Simulation summary

GGA-PBEsol predicts that NiAl (CsCl prototype), Σ3 (111)[1-10] symmetric tilt grain boundary, Ag on Al site (one impurity atom per 0.57 nm²) (remark: not checked against measurements) has an impurity segregation energy at the most favourable site with respect to a substitutional lattice site in bulk NiAl (negative = exothermic) of -0.33 eV.